Computed values

(11-20) Pt2RhRu3 surface (space group P3m1, No. 156), 8.1 Å thick film by HSE03 → theoretical VBM–CBM gap 0.00 eV
Ga4AlPSb4 (space group R3m) by HSE (remark: doubtful: it includes the strain energy of another functional's geometry) → formation energy per atom -0.27 eV per atom
Bi3AuNi (space group P2_1/m, No. 11) by r²SCAN → Debye temperature from elastic constants 131.3 K
(10-10) Sn3PtRh2La3 surface (space group P-62m, No. 189), 19.4 Å thick film by GGA-PBEsol → work function 2.81 eV
(110) Sc6N5 surface (space group C2/m, No. 12), 4.5 Å thick film by GGA-PBEsol → DOS near EF (about ±0.2 eV) 0.824 states/eV per atom
SnTiScN (space group P-3m1, No. 164), carbon dopant on a nitrogen site (next to 6 Ti), on 1 of 8 sublattice sites by GGA-PBEsol → energy of substitution 1.54 eV
Pt2AuZn3 (space group P4/mmm) by BEEF-vdW (remark: doubtful: it includes the strain energy of another functional's geometry) → formation energy per atom -0.40 eV per atom
La3Ag2Ga4 (space group C2/m) by r²SCAN → cell volume per atom 23.7 A^3/atom
AlGaTi4N2 (space group P-6m2, No. 187), neutral aluminum-on-titanium antisite (site 2 of 2), 32-atom supercell, referenced to the pure elements by PET-OMat-S (machine-learned potential) → energy of formation 1.99 eV
Sn2MnO2Cl2 (space group C2/m, No. 12), isolated sheet, 2-layer by vdW-DF-cx (remark: not the ground state) → largest on-site spin moment 4.529 μ_B
Mg2SiO4 (space group P-3m1, No. 164) by GGA-PBEsol → bulk modulus K 119 GPa [expt.: Mg2SiO4 (forsterite, Pnma): bulk modulus = 125 GPa (300 K)]
PtMnTe4 (space group P2/m, No. 10) by GGA-PBEsol → cell volume per atom 24.0 A^3/atom